Simulation summary

At the PBEsol level, monoclinic Zn3HfSe2Br6 (P2_1/c, No. 14) shows an average Zn-site bond length (2 nearest neighbors) of 2.396 Å.
According to HSE06+D3, monoclinic C2H6Zn (P2_1/c, No. 14) has an average Zn-site bond length (2 nearest neighbors) of 1.938 Å.